1. clean W(110), reaction HfI4 → HfI3* + I* at a full inhibitor layer of bis(dimethylamino)dimethylsilane (bound by SiMe2(NMe2)2 → SiC4H12N* + C2H6N*; 1.3 per nm²), 1.48 nm² cell, gas at 10 Pa: transition-state theory on rev-vdW-DF2//r2SCAN+rVV10 (remark: not checked against measurements; from a constrained structure, not a true saddle; the inhibitors move aside, over an unknown barrier; the rate leaves out the wait in a deeper state, so may be far too fast; the top may be a constrained point on the way into the layer; with estimated vibrations) log10(net TOF / s⁻¹) at 250 °C, without competing reactions -9.7, log10(net TOF / s⁻¹) at 350 °C, without competing reactions -8.4